DFT results

According to SevenNet-0 (machine-learned potential), InBPSb (#160) (remark: doubtful: it relaxed to a cell whose proportions differ from the given one's by over 8%) has a lowest optical phonon at the zone centre (negative if imaginary) of 21.24 cm⁻¹.
At the r²SCAN level, CaAl2Te4 (P4/nbm) (+0.5% biaxial strain in the (001) plane) shows a lowest optical phonon at the zone centre (negative if imaginary) of 41.59 cm⁻¹, a mean electronic relative permittivity of 6.904 and a long-wavelength refractive index (mean over directions) of 2.627.
At the r²SCAN level, Ba2AuO2Cl (#166) (+1% biaxial strain parallel to (11-20)) shows a lowest optical phonon at the zone centre (negative if imaginary) of 41.42 cm⁻¹, a mean electronic relative permittivity of 3.460 and a long-wavelength refractive index (mean over directions) of 1.860.
At the SevenNet-l3i5 (machine-learned potential) level, InPO4 (#65) (shear strain of +3.6% between the [010] and [100] directions) shows a lowest optical phonon at the zone centre (negative if imaginary) of -110.1 cm⁻¹.